Ge(111):Br with one Br per top Ge, etch step (*Ge)2GeBr2 + HBr(g) → (*Ge)GeBr3 + *GeH (HBr breaking the Ge-Ge back bond; once the site has reacted with 1 Br2), 1.25 nm² supercell | RPBE//r²SCAN+rVV10 (remark: r2SCAN+rVV10 missed its lab check on barriers; a barrierless path may exist; a higher saddle may lie on the way; an adsorbed atom starts beneath the surface; includes the strain of a crowded layer; other bonds change too; the saddle covers only a later part of the step) | activation barrier (from the start of the path) 1.38 eV | transition-state energy (relative to the separated reactants) -1.28 eV
N(CH3)2 on the Hf/N-terminated (100) surface of HfN | rev-vdW-DF2 (remark: this method missed its lab check; the program warned about an electronic state) | formation energy (against CH4(g), NH3(g) and H2(g)) 0.61 eV
amorphous indium-zinc oxide (1:5 In:Zn), O atom (bonded to 4 Zn; 3.28 Å from the defect) at an O vacancy holding one H (charge +1; as H on metal; the missing O was bonded to 1 In and 4 Zn; nearest metals Zn at 1.8 Å, Zn at 2.2 Å, In at 2.2 Å, Zn at 2.6 Å and Zn at 2.7 Å) | LAK on r²SCAN geometries (remark: such values missed their lab check; a learned potential made the glass) | quadrupole coupling C_Q of ¹⁷O -2.31 MHz
Li interstitial in hydrogenated amorphous silicon carbonitride (a-SiCN:H, 39 at.% H), charge state q = +1, arithmetic mean over cells | PBEsol on r²SCAN geometries (remark: not checked against measurements; the glass is a bond-switching model) | barrier to migrate 10 Å from its lowest site 1.07 eV
surface-bound SiBr2 on silicon-terminated Mo3Si(110) | RPBE//rev-vdW-DF2 (remark: the same calculation in rev-vdW-DF2 missed its lab check on binding energies; some starts fell apart, so it may be short-lived) | harmonic free energy of adsorption at 10 Pa (200 °C) -0.38 eV | harmonic free energy of adsorption at 10 Pa (300 °C) -0.11 eV | harmonic free energy of adsorption at 10 Pa (400 °C) 0.15 eV
bixbyite indium(III) oxide (Ia-3), Co atom occupying an In lattice site, q = +1, S = 1/2, 6-fold coordinated In site with a mean O–In distance of 2.18 Å, approximate S6 symmetry | PBEsol on HSE06 geometries | net spin on all the Co atoms 0.82 electrons | net spin on all the In atoms 0.01 electrons | net spin on all the O atoms 0.17 electrons
amorphous MoO3 with 4.1 OH per nm² (a model of molybdenum's native oxide), reaction O-H* + RuO4 → O* and (RuO4·H)*, 1.46 nm² cell | HSE06-D3(BJ)//r²SCAN+rVV10 (remark: r2SCAN+rVV10 missed its lab check on barriers; a lower path may exist; one patch of a glass that a learned potential made) | activation barrier (from the adsorbed state) 1.04 eV | transition-state energy (relative to the separated reactants) 0.62 eV
Sc2Ni2In (P4/mbm), r2SCAN lattice parameters and atomic positions | r²SCAN+SOC | product ρλ of resistivity and mean free path (constant mean free path, along a) 25.7 ×10⁻¹⁶ Ω m² | product ρλ of resistivity and mean free path (constant mean free path, along c) 11.6 ×10⁻¹⁶ Ω m² | product ρλ of resistivity and mean free path (constant mean free path, from the conductivity's mean over directions) 18.3 ×10⁻¹⁶ Ω m²
reaction Al(CH3CH(CH2)CH3)2* + TiCpCl3* → Al(CH3CH(CH2)CH3)2Cl* + TiCpCl2* on Al-terminated γ-TiAl(110) | harmonic transition-state theory on rev-vdW-DF2 (remark: this method missed its lab check on barriers; only an estimate, as no saddle converged) | log10 of the forward rate constant in s⁻¹ (200 °C, per site at unit coverages) 5.9 | log10 of the forward rate constant in s⁻¹ (300 °C, per site at unit coverages) 6.9 | log10 of the forward rate constant in s⁻¹ (400 °C, per site at unit coverages) 7.6 | log10 of the backward rate constant in s⁻¹ (300 °C, per site at unit coverages) -0.4
Y/F co-substituted anatase TiO2 with 2 Y on the Ti sublattice and 2 F on the O sublattice per 8 f.u., most stable configuration found, cell and ions fully relaxed, P-1 symmetry, ideal anatase axes (a ≤ b), single-domain response at fixed strain, T = 0 K | r²SCAN+rVV10 with PBEsol's Born charges and ε∞ (remark: this method missed its lab check; the anatase cell is partly reconstructed) | permittivity between fields of ±1 MV/cm (along b) 54.5 | polarization induced by 1 MV/cm (along b) 4.74 μC/cm² | energy density stored at 1 MV/cm (along b) 2.36 J/cm³
two-atom system of uncharged Zr and Cd in free space, vs. Ecm, classical scattering on the repulsive part of V(r), lowest state found | scalar-relativistic LDA (remark: not checked against measurements) | momentum-transfer cross section (at 100 eV) 4.99 Å² | momentum-transfer cross section (at 300 eV) 3.16 Å² | momentum-transfer cross section (at 1000 eV) 1.81 Å² | momentum-transfer cross section (at 3000 eV) 0.966 Å²
P21/c monoclinic phase of HfO2 with Ba dopants at 3.12% of cation sites and charge-neutralizing O vacancies at 1.56% of sites, +3% biaxial strain relative to the polar phase's (111) plane, lowest-energy orientation for this phase, one Hf31BaO63 SQS cell | r²SCAN+rVV10 (remark: not checked against measurements) | energy relative to the polar Pca21 film -45.7 meV per formula unit
Mn migration along the Σ9 (221)[1-10] symmetrical tilt grain boundary in fcc Cu | RPBE (remark: the same calculation in r2SCAN missed its lab check; may depend on the cell's width) | migration barrier of the Mn interstitial or interstitialcy (along [1-10]) 0.43 eV | migration barrier of the Mn interstitial or interstitialcy (along [11-4]) 0.74 eV
splitting of surface-bound NO into adsorbed nitrogen and oxygen atoms on Si-terminated tetragonal MoSi2(112) | harmonic transition-state theory on RPBE//rev-vdW-DF2 (remark: the surface itself rearranges) | log10 of the forward rate constant in s⁻¹ (200 °C) 11.8 | log10 of the forward rate constant in s⁻¹ (300 °C) 12.1 | log10 of the forward rate constant in s⁻¹ (400 °C) 12.3 | log10 of the backward rate constant in s⁻¹ (300 °C, per site at unit coverages) -10.0
gas-phase dissociative electron attachment e⁻ + SbH2Ph → SbHPh + H⁻ | CCSD(T)//ωB97X-D3(BJ) (remark: not checked against measurements) | thermochemical threshold energy at 0 K 1.99 eV
SiI3CH3* → CH3* + SiI3* on TiSi(210) (Si-term., b < c < a) | harmonic transition-state theory on optB88-vdW//rev-vdW-DF2 (remark: the same calculation in rev-vdW-DF2 missed its lab check on barriers; only an estimate, as no saddle converged; further bonds break past the saddle) | log10 of the reaction probability per collision from the gas (300 °C) 0.0
HfO2, tetragonal, S.G. P42/nmc, cation sites 12.5% Sc and 12.5% Ta, 0 GPa, Hf24Sc4Ta4O64 quasirandom supercell, single configuration | r2SCAN (remark: the same calculation in r2SCAN+rVV10 missed its lab check; the tetragonal cell is distorted, and is tetragonal only on average) | energy relative to the polar Pca21 phase 62.7 meV per formula unit
AgBi6S9 (C2/m), at the r2SCAN equilibrium geometry, lattice constants ordered b < a < c | r²SCAN + Boltzmann transport with a constant relaxation time (remark: this method missed its lab check on Hall coefficients for a constant mean free path; without dispersion, so weakly bound layers or chains may lie too far apart; a component's sign depends on the scattering that is assumed; so anisotropic that a polycrystal's value can lie far from the mean; numerically unsure, as it hardly conducts in one direction) | ordinary weak-field Hall coefficient at 295 K (negative if electron-like) (averaged over directions) -33.6 ×10⁻¹⁰ m³/C
hydroxylated h-La2O3(0001) with 10.0 OH nm⁻², inhibitor layer of (dimethylamino)trimethylsilane (bound by SiMe3(NMe2) + H* → SiC3H9* + C2H7N), 0.8 molecules per nm² in a 1.20 nm² surface cell | r²SCAN+rVV10 (remark: the slab has a lower form; this layer may not form) | highest occupied level of the slab (relative to vacuum) -4.79 eV | lowest unoccupied level of the slab (relative to vacuum) -0.96 eV
hcp calcium | r2SCAN | lattice constant a 3.9343 Å | lattice constant c 6.4772 Å [observed: a = 3.98, c = 6.52 Å (β, hcp)]
beta-silicon nitride, Rh interstitial, charge-state-specific ground-state geometry | r2SCAN (remark: not checked against measurements) | relaxation volume (charge -1, Fermi level at the valence band top) 2.9 Å³ | relaxation volume (charge -1, Fermi level at the conduction band bottom) 0.6 Å³ | slope of the formation energy with tensile biaxial strain in the (001) plane (charge -1, Fermi level at the valence band top) 40 meV/% | slope of the formation energy with tensile strain under uniaxial stress along [100] (charge -1, Fermi level at the valence band top, minimum over orientations) 0 meV/% | slope of the formation energy with tensile strain under uniaxial stress along [100] (charge -1, Fermi level at the valence band top, maximum over orientations) 25 meV/%
amorphous SiO2 slab terminated with OH at an areal density of 4.1 nm⁻², etch step (*O)3SiCl + HCl(g) + H2O(g) → (*O)2SiCl2 + *OH + H2O(g) (HCl breaking the Si-O back bond, with H2O as the proton's relay), four-coordinate Si site, Si-O = 1.60/1.62/1.64 Å and Si-Cl = 2.04 Å in the initial state, 1.64 Å bond dissociates, 1.45 nm² periodic cell | r²SCAN+rVV10 (remark: one patch of a glass that a learned potential made; one site of one small amorphous model; the reference surface relaxed to a lower form; the surface is metastable, as it has a lower form) | Si-Cl distance at the transition state (a bond that the reaction forms) 2.34 Å | O-H distance at the transition state (a bond that the reaction forms, shorter of two) 0.99 Å | O-H distance at the transition state (a bond that the reaction forms, longer of two) 1.29 Å | Cl-H distance at the transition state (a bond that the reaction breaks) 2.11 Å | O-H distance at the transition state (a bond that the reaction breaks) 1.15 Å | Si-O distance at the transition state (a bond that the reaction breaks) 1.78 Å
vacant O site in amorphous Ga–Zn oxide (Ga:Zn = 5:1), 174-atom supercell, sample 7 | r2SCAN (remark: a learned potential made the glass; not checked against measurements) | mean energy over all O sites, relative to the most stable form found (charge +2, each only locally relaxed) 1.69 eV | standard deviation of the energy over all O sites (charge +2, each only locally relaxed) 0.77 eV
gas-phase dissociative electron attachment e⁻ + Sb(OEt)2 → Sb(OEt) + OEt⁻ | PBE0-D3(BJ)//ωB97X-D3(BJ) (remark: not checked against measurements) | thermochemical threshold energy at 0 K 1.22 eV